First-principles data

Li2NpHfO6 (space group P21/c, #14) by r2SCAN => formation energy from the elements -3.02 eV per atom
Pd2Au5Zn5 (space group C2/m, #12) by r2SCAN => bare plasma frequency ωpl 6.75 eV, root-mean-square Fermi velocity 10.3 ×10⁵ m/s, λ × ρ0 11.7 ×10⁻¹⁶ Ω m², ωp,min 5.99 eV, largest principal plasma frequency 7.59 eV, ρλ along the most favorable axis 9.49 ×10⁻¹⁶ Ω m²